First-principles data

| Crystal | Space group | System | Method | Remark | Result |
|---|---|---|---|---|---|
| ferroelectric orthorhombic hafnium oxide | - | Pd-for-Hf substitution (Pd_Hf) | DD-RSH-CAM | - | zero-phonon line energy E_ZPL for capture of an electron by the defect with charge -1 4.05 eV; lattice relaxation energy for electron capture by the -1 charge state 1.56 eV; mean phonon energy E_ph for capture of an electron by the -1 charge state 75 meV; lower limit on the Huang–Rhys factor for electron capture by a center of charge -1 20.8; classical NMP barrier (e⁻ capture, initial charge state -1) 1.00 eV; emission peak energy for radiative electron capture in charge state -1 2.49 eV |
| monoclinic HfZrO4 (HZO) | P21, #4 | Au-for-Zr substitution (Au_Zr), atomically ordered alloy | r2SCAN with HSE06 band edges | - | zero-phonon transition energy for hole capture by the q = -2 defect 2.95 eV; relaxation energy for hole capture in charge state -2 1.01 eV; average phonon energy for hole capture in charge state -2 58 meV; Huang–Rhys factor (lower bound) for hole capture in the -2 charge state 17.3; classical NMP hole-capture barrier (initial charge state -2) 0.93 eV; spectral width of the emission at T = 300 K (h⁺ capture, initial q = -2) 0.64 eV |
| zinc-blende ZnSe | F-43m, #216 | B-for-Se substitution (B_Se) | HSE | - | zero-phonon line energy E_ZPL for capture of an electron by the defect with charge 0 1.29 eV; lattice relaxation energy for electron capture by the 0 charge state 1.24 eV; mean phonon energy E_ph for capture of an electron by the 0 charge state 16 meV; lower limit on the Huang–Rhys factor for electron capture by a center of charge 0 78.8; classical NMP barrier (e⁻ capture, initial charge state 0) 0.00 eV |
| orthorhombic Si2CN4 (silicon carbodiimide nitride) | Aea2, #41 | F in an interstitial position (F_i) | r2SCAN with HSE06 band edges | a lower state may be missing; the guest may have taken a host atom's site | zero-phonon line energy E_ZPL for capture of an electron by the defect with charge 0 4.20 eV; lattice relaxation energy for electron capture by the 0 charge state 1.34 eV; PL band width W(300 K) for electron capture by the 0 state 0.79 eV |
| tetragonal perovskite barium titanate | - | Ni-for-Ba substitution (Ni_Ba) | DD-RSH-CAM | the perfect host is probably unstable at 0 K; this method missed its lab check on levels | zero-phonon line energy E_ZPL for capture of an electron by the defect with charge +1 3.43 eV; lattice relaxation energy for electron capture by the +1 charge state 1.42 eV; mean phonon energy E_ph for capture of an electron by the +1 charge state 72 meV; lower limit on the Huang–Rhys factor for electron capture by a center of charge +1 19.6; classical NMP barrier (e⁻ capture, initial charge state +1) 0.71 eV; emission peak energy for radiative electron capture in charge state +1 2.01 eV |
| B-tantalum pentoxide | C2/c, #15 | Ir-for-Ta substitution (Ir_Ta) | DD-RSH-CAM | - | zero-phonon line energy E_ZPL for capture of an electron by the defect with charge 0 2.84 eV; lattice relaxation energy for electron capture by the 0 charge state 1.09 eV; mean phonon energy E_ph for capture of an electron by the 0 charge state 83 meV; lower limit on the Huang–Rhys factor for electron capture by a center of charge 0 13.2; classical NMP barrier (e⁻ capture, initial charge state 0) 0.71 eV; emission peak energy for radiative electron capture in charge state 0 1.76 eV |
| cubic boron arsenide | - | Ta-for-B substitution (Ta_B) | HSE | - | zero-phonon line energy E_ZPL for capture of an electron by the defect with charge +1 1.08 eV |
| 2H-molybdenum diselenide | - | C-for-Mo substitution (C_Mo) | HSE | a charge may not be stable | zero-phonon line energy E_ZPL for capture of an electron by the defect with charge 0 1.06 eV; lattice relaxation energy for electron capture by the 0 charge state 0.16 eV; mean phonon energy E_ph for capture of an electron by the 0 charge state 18 meV; classical NMP barrier (e⁻ capture, initial charge state 0) 1.29 eV; emission peak energy for radiative electron capture in charge state 0 0.90 eV; PL band width W(300 K) for electron capture by the 0 state 0.22 eV |
| 3C-silicon carbide | - | vanadium-for-Si substitution | HSE | a lower state may be missing; this method missed its lab check on levels | zero-phonon transition energy for hole capture by the q = 0 defect 1.20 eV; relaxation energy for hole capture in charge state 0 0.34 eV; average phonon energy for hole capture in charge state 0 92 meV; Huang–Rhys factor (lower bound) for hole capture in the 0 charge state 3.7; classical NMP hole-capture barrier (initial charge state 0) 0.55 eV; PL peak position for radiative hole capture by the 0 charge state 0.86 eV |
| monoclinic InAl7N8 | Cm, #8 | B-for-N substitution (B_N), ordered-alloy cell, site 2a, Al coordination number 4, mean interatomic distance to these Al atoms 1.94 Å | HSE | - | zero-phonon transition energy for hole capture by the q = -1 defect 2.56 eV; relaxation energy for hole capture in charge state -1 0.73 eV; average phonon energy for hole capture in charge state -1 69 meV; Huang–Rhys factor (lower bound) for hole capture in the -1 charge state 10.6; classical NMP hole-capture barrier (initial charge state -1) 1.15 eV; PL peak position for radiative hole capture by the -1 charge state 1.83 eV |
| hexagonal lanthanum oxide | - | C-for-O substitution (C_O), at the 1a Wyckoff position with 6 La + 6 O neighbours, average distance 2.94 Å | r2SCAN with HSE06 band edges | - | zero-phonon transition energy for hole capture by the q = 0 defect 2.75 eV; relaxation energy for hole capture in charge state 0 1.42 eV; spectral width of the emission at T = 300 K (h⁺ capture, initial q = 0) 0.66 eV |
| zinc-blende BP | F-43m | interstitial C | DD-RSH-CAM | a lower state may be missing; this method missed its lab check on levels | zero-phonon transition energy for hole capture by the q = 0 defect 0.98 eV |
| wurtzite CdS | P63mc | interstitial Fe | HSE | a lower state may be missing; this method missed its lab check on levels | zero-phonon transition energy for hole capture by the q = +1 defect 1.52 eV; relaxation energy for hole capture in charge state +1 0.66 eV; average phonon energy for hole capture in charge state +1 25 meV; Huang–Rhys factor (lower bound) for hole capture in the +1 charge state 26.3; classical NMP hole-capture barrier (initial charge state +1) 0.28 eV; PL peak position for radiative hole capture by the +1 charge state 0.86 eV |
| wurtzite AlN | P63mc | interstitial Ti | r2SCAN with HSE06 band edges | a lower state may be missing; an unsure finite-size correction | zero-phonon line energy E_ZPL for capture of an electron by the defect with charge +3 3.27 eV; lattice relaxation energy for electron capture by the +3 charge state 0.75 eV; mean phonon energy E_ph for capture of an electron by the +3 charge state 89 meV; lower limit on the Huang–Rhys factor for electron capture by a center of charge +3 8.4; classical NMP barrier (e⁻ capture, initial charge state +3) 2.13 eV; PL band width W(300 K) for electron capture by the +3 state 0.63 eV |
| C | Fd-3m | H on C's site | HSE | this method missed its lab check on levels | zero-phonon line energy E_ZPL for capture of an electron by the defect with charge 0 2.93 eV; lattice relaxation energy for electron capture by the 0 charge state 0.12 eV; mean phonon energy E_ph for capture of an electron by the 0 charge state 119 meV; lower limit on the Huang–Rhys factor for electron capture by a center of charge 0 1.0; classical NMP barrier (e⁻ capture, initial charge state 0) 17.10 eV; emission peak energy for radiative electron capture in charge state 0 2.81 eV |
| ferroelectric lithium tantalate | R3c, #161 | Mo in an interstitial position (Mo_i) | HSE | a lower state may be missing; the guest may have taken a host atom's site; this method missed its lab check on levels | zero-phonon line energy E_ZPL for capture of an electron by the defect with charge +5 2.84 eV; lattice relaxation energy for electron capture by the +5 charge state 1.14 eV; mean phonon energy E_ph for capture of an electron by the +5 charge state 80 meV; lower limit on the Huang–Rhys factor for electron capture by a center of charge +5 14.3; classical NMP barrier (e⁻ capture, initial charge state +5) 0.63 eV; emission peak energy for radiative electron capture in charge state +5 1.69 eV |
| α-germanium | - | Mo in an interstitial position (Mo_i) | DD-RSH-CAM | an unsure finite-size correction; a lower state may be missing; this method missed its lab check on levels | zero-phonon line energy E_ZPL for capture of an electron by the defect with charge +1 0.40 eV; lattice relaxation energy for electron capture by the +1 charge state 0.08 eV; mean phonon energy E_ph for capture of an electron by the +1 charge state 21 meV; lower limit on the Huang–Rhys factor for electron capture by a center of charge +1 3.9; classical NMP barrier (e⁻ capture, initial charge state +1) 0.31 eV; emission peak energy for radiative electron capture in charge state +1 0.32 eV |
| diamond cubic silicon | - | Ta in an interstitial position (Ta_i) | r2SCAN with HSE06 band edges | a lower state may be missing; a charge may not be stable | zero-phonon line energy E_ZPL for capture of an electron by the defect with charge +1 0.58 eV; lattice relaxation energy for electron capture by the +1 charge state 0.10 eV; mean phonon energy E_ph for capture of an electron by the +1 charge state 32 meV; lower limit on the Huang–Rhys factor for electron capture by a center of charge +1 3.1; classical NMP barrier (e⁻ capture, initial charge state +1) 0.56 eV; PL band width W(300 K) for electron capture by the +1 state 0.18 eV |
| ZnInGaO4 | R3m | Ce on Ga's site | DD-RSH-CAM | not checked against measurements | zero-phonon transition energy for hole capture by the q = 0 defect 3.85 eV; relaxation energy for hole capture in charge state 0 1.19 eV; average phonon energy for hole capture in charge state 0 78 meV; Huang–Rhys factor (lower bound) for hole capture in the 0 charge state 15.3; classical NMP hole-capture barrier (initial charge state 0) 1.50 eV; PL peak position for radiative hole capture by the 0 charge state 2.67 eV |
| monoclinic ScAl7N8 | Cm, #8 | Ag-for-Sc substitution (Ag_Sc), atomically ordered alloy | DD-RSH-CAM | - | zero-phonon line energy E_ZPL for capture of an electron by the defect with charge -1 2.93 eV; lattice relaxation energy for electron capture by the -1 charge state 0.58 eV; mean phonon energy E_ph for capture of an electron by the -1 charge state 82 meV; lower limit on the Huang–Rhys factor for electron capture by a center of charge -1 7.1; classical NMP barrier (e⁻ capture, initial charge state -1) 2.37 eV; emission peak energy for radiative electron capture in charge state -1 2.35 eV |
| 2H-MoS2 | P63/mmc | Br on S's site | DD-RSH-CAM | this method missed its lab check on levels | zero-phonon transition energy for hole capture by the q = 0 defect 0.86 eV; relaxation energy for hole capture in charge state 0 0.20 eV; average phonon energy for hole capture in charge state 0 27 meV; Huang–Rhys factor (lower bound) for hole capture in the 0 charge state 7.4; classical NMP hole-capture barrier (initial charge state 0) 0.54 eV; PL peak position for radiative hole capture by the 0 charge state 0.66 eV |
| CuAu-I GaAlAs2 | - | Hf-for-Al substitution (Hf_Al), atomically ordered alloy | HSE | this method missed its lab check on levels | zero-phonon transition energy for hole capture by the q = 0 defect 1.45 eV; relaxation energy for hole capture in charge state 0 0.09 eV; PL peak position for radiative hole capture by the 0 charge state 1.36 eV; spectral width of the emission at T = 300 K (h⁺ capture, initial q = 0) 0.16 eV |
| cubic aluminum antimonide | - | F-for-Sb substitution (F_Sb) | r2SCAN+rVV10 with HSE06 band edges | - | zero-phonon transition energy for hole capture by the q = -2 defect 1.06 eV; relaxation energy for hole capture in charge state -2 0.23 eV; average phonon energy for hole capture in charge state -2 17 meV; Huang–Rhys factor (lower bound) for hole capture in the -2 charge state 13.7; classical NMP hole-capture barrier (initial charge state -2) 0.76 eV; spectral width of the emission at T = 300 K (h⁺ capture, initial q = -2) 0.26 eV |
| wurtzite indium nitride | P63mc, #186 | Cu in an interstitial position (Cu_i) | DD-RSH-CAM | an unsure finite-size correction; a lower state may be missing; a charge may not be stable; this method missed its lab check on levels | zero-phonon line energy E_ZPL for capture of an electron by the defect with charge +2 0.39 eV; lattice relaxation energy for electron capture by the +2 charge state 0.61 eV; mean phonon energy E_ph for capture of an electron by the +2 charge state 56 meV; lower limit on the Huang–Rhys factor for electron capture by a center of charge +2 10.9; classical NMP barrier (e⁻ capture, initial charge state +2) 0.02 eV |
| zinc-blende indium phosphide | - | Al in an interstitial position (Al_i) | HSE | a lower state may be missing; this method missed its lab check on levels | zero-phonon transition energy for hole capture by the q = +2 defect 0.78 eV; relaxation energy for hole capture in charge state +2 0.17 eV; average phonon energy for hole capture in charge state +2 27 meV; Huang–Rhys factor (lower bound) for hole capture in the +2 charge state 6.2; classical NMP hole-capture barrier (initial charge state +2) 0.57 eV; PL peak position for radiative hole capture by the +2 charge state 0.62 eV |
| tetragonal ZrO2 (zirconia) | P42/nmc, #137 | Pd in an interstitial position (Pd_i) | DD-RSH-CAM | a lower state may be missing; this method missed its lab check on levels | zero-phonon transition energy for hole capture by the q = +1 defect 3.48 eV; relaxation energy for hole capture in charge state +1 1.66 eV; average phonon energy for hole capture in charge state +1 55 meV; Huang–Rhys factor (lower bound) for hole capture in the +1 charge state 30.0; classical NMP hole-capture barrier (initial charge state +1) 0.50 eV; PL peak position for radiative hole capture by the +1 charge state 1.82 eV |
| monoclinic YAl3N4 | Cm, #8 | Ga-for-Y substitution (Ga_Y), atomically ordered alloy | DD-RSH-CAM | - | zero-phonon line energy E_ZPL for capture of an electron by the defect with charge +1 3.52 eV; lattice relaxation energy for electron capture by the +1 charge state 0.91 eV; mean phonon energy E_ph for capture of an electron by the +1 charge state 67 meV; lower limit on the Huang–Rhys factor for electron capture by a center of charge +1 13.7; classical NMP barrier (e⁻ capture, initial charge state +1) 1.87 eV; emission peak energy for radiative electron capture in charge state +1 2.61 eV |
| BN | F-43m | Y on B's site | r2SCAN with HSE06 band edges + a polaron self-interaction correction | not converged with the cell's size | zero-phonon line energy E_ZPL for capture of an electron by the defect with charge +1 5.16 eV; lattice relaxation energy for electron capture by the +1 charge state 0.61 eV; mean phonon energy E_ph for capture of an electron by the +1 charge state 119 meV; lower limit on the Huang–Rhys factor for electron capture by a center of charge +1 5.1; classical NMP barrier (e⁻ capture, initial charge state +1) 8.51 eV; PL band width W(300 K) for electron capture by the +1 state 0.64 eV |
| 2H-tungsten diselenide | - | Re-for-W substitution (Re_W) | DD-RSH-CAM | - | zero-phonon transition energy for hole capture by the q = 0 defect 1.02 eV; relaxation energy for hole capture in charge state 0 0.26 eV; average phonon energy for hole capture in charge state 0 17 meV; Huang–Rhys factor (lower bound) for hole capture in the 0 charge state 15.3; classical NMP hole-capture barrier (initial charge state 0) 0.56 eV; PL peak position for radiative hole capture by the 0 charge state 0.76 eV |
| monoclinic GaAl7N8 | Cm, #8 | Mo-for-Ga substitution (Mo_Ga), atomically ordered alloy | HSE | - | zero-phonon line energy E_ZPL for capture of an electron by the defect with charge +2 3.67 eV; lattice relaxation energy for electron capture by the +2 charge state 0.76 eV; mean phonon energy E_ph for capture of an electron by the +2 charge state 96 meV; lower limit on the Huang–Rhys factor for electron capture by a center of charge +2 7.9; classical NMP barrier (e⁻ capture, initial charge state +2) 2.79 eV; emission peak energy for radiative electron capture in charge state +2 2.91 eV |
| β-silicon nitride | - | P-for-N substitution (P_N), 6h Wyckoff site, 3 Si neighbours, mean distance 1.74 Å | r2SCAN with HSE06 band edges | - | zero-phonon line energy E_ZPL for capture of an electron by the defect with charge +1 4.80 eV; lattice relaxation energy for electron capture by the +1 charge state 1.24 eV; mean phonon energy E_ph for capture of an electron by the +1 charge state 61 meV; lower limit on the Huang–Rhys factor for electron capture by a center of charge +1 20.4; classical NMP barrier (e⁻ capture, initial charge state +1) 2.57 eV; PL band width W(300 K) for electron capture by the +1 state 0.71 eV |
| cubic SrTiO3 | Pm-3m | Al on Sr's site | DD-RSH-CAM | this method missed its lab check on levels | zero-phonon transition energy for hole capture by the q = 0 defect 3.91 eV; relaxation energy for hole capture in charge state 0 1.15 eV; average phonon energy for hole capture in charge state 0 82 meV; Huang–Rhys factor (lower bound) for hole capture in the 0 charge state 14.1; classical NMP hole-capture barrier (initial charge state 0) 1.65 eV; PL peak position for radiative hole capture by the 0 charge state 2.75 eV |